crystal	symmetry	method	shear modulus G [GPa]	Young's modulus (Y) [GPa]	Poisson coefficient	theoretical density [g/cc]	K [GPa]	Ranganathan–Ostoja-Starzewski anisotropy index	experiment
HfTa2Mn3	No. 123	r2SCAN meta-GGA	103	268	0.30	13.4	218	0.57	-
Sc2SiO5	No. 141	r2SCAN meta-GGA	96.4	245	0.27	3.32	174	0.19	Sc2SiO5 (monoclinic C2/c): density = 3.52 g/cm³ (single crystal)
Y5RuAu4	No. 123	r2SCAN meta-GGA	36.2	96.8	0.34	9.92	99.1	0.01	-
MgCuIn4	No. 140	r2SCAN meta-GGA	24.5	64.0	0.31	6.85	55.0	0.09	-
Ca3Mg5Si8O24	P1	r2SCAN meta-GGA	69.0	171	0.24	3.24	102	0.66	-
Sc2Co2Ga3	No. 12	r2SCAN meta-GGA	55.9	144	0.29	6.44	111	0.78	-
TaNbMo	No. 107	r2SCAN meta-GGA	55.1	152	0.38	12	213	1.4	TaNbMo (bcc, Im-3m): bulk modulus = 174 GPa (polycrystal, as laser-clad deposit, some gas porosity)
BaYSe2F	No. 123	r2SCAN+rVV10	34.9	88.1	0.26	4.99	61.6	1.2	-
Ag3GeP7	P21/m	r2SCAN meta-GGA	37.2	95.8	0.29	4.82	75.6	1.2	-
Cd4AsTe2I	No. 121	r2SCAN+rVV10	11.7	31.9	0.36	5.55	39.0	1.1	-
Hf2ZrNi4As4	No. 6	r2SCAN meta-GGA	69.9	181	0.30	9.34	148	0.10	-
Ti2TaGe2	P4/mbm	r2SCAN meta-GGA	97.8	245	0.25	8.75	160	0.23	-
LaY3Co8P8	No. 123	r2SCAN meta-GGA	95.9	235	0.23	6.54	141	0.38	-
La2RhBi4	No. 115	r2SCAN+rVV10	20.2	54.5	0.35	9.59	59.2	2.0	-
BaPbGeO4	No. 19	r2SCAN meta-GGA	27.9	71.3	0.28	6.53	49.7	0.46	-
La2TaIr4Ge3	No. 115	r2SCAN meta-GGA	54.9	148	0.35	12.6	165	0.14	-
InGaF6	R-3	r2SCAN meta-GGA	33.5	73.2	0.09	4.78	24.7	3.9	-
YB5O9	P21/c	r2SCAN meta-GGA	59.0	146	0.24	3.44	91.0	0.85	-
Li2SnTeO6	No. 34	r2SCAN meta-GGA	64.3	162	0.26	5.41	106	0.54	-
LaCu2Al10	Fmmm	r2SCAN meta-GGA	43.3	112	0.29	4.09	86.6	0.63	-
Nb3VB7	No. 63	r2SCAN meta-GGA	215	515	0.20	6.56	283	0.07	-
Pd3PtAu4	I4/mmm	r2SCAN meta-GGA	41.9	117	0.39	16.7	179	1.0	-
ordered Mg0.25Zn0.75Pd	No. 123	r2SCAN meta-GGA	56.2	149	0.33	9.38	143	1.2	-
YPt3Si	No. 107	r2SCAN meta-GGA	64.7	173	0.34	13.3	180	0.55	-